Task: estimate the r2SCAN result for the (0001) surface plane of rhombohedral Re₅Sc₃W (R3̄m, No. 166).
Answer: surface formation energy 2.7 J m-2

Task: estimate the r2SCAN result for the (110) surface plane of cubic Ba₃NTe (Pm3̄m, No. 221) (remark: perhaps lowered by a distortion).
Answer: surface formation energy 0.2 J m-2

Q: What does r2SCAN give for the (11-20) surface of hexagonal diamond Si (P63/mmc)?
A: The surface formation energy is 1.4 J m-2.
In experiments on Si (Fd-3m), the surface energy is 1.23 J/m² ({111} implied).

Task: estimate the r2SCAN result for the (111) surface of Ta3Ni2Si (Fd-3m) (no spin).
Answer: surface formation energy 2.8 J m-2

Task: estimate the r2SCAN+rVV10 result for the (101̄7) surface plane of rhombohedral BiSn₂Sr (R3̄m, No. 166).
Answer: surface formation energy 0.6 J m-2

Q: What does LDA give for the (202̄3) surface plane of hexagonal BBeMo (P6₃/mmc, No. 194)?
A: The surface formation energy is 3.1 J m-2.

Q: What does PBEsol give for the (031) surface plane of orthorhombic K₂PPt₈ (Amm2, No. 38)?
A: The surface formation energy is 1.3 J m-2.

Task: estimate the r2SCAN+rVV10 result for the (101) surface plane of orthorhombic La₃NTe₃ (Pnma, No. 62).
Answer: surface formation energy 0.5 J m-2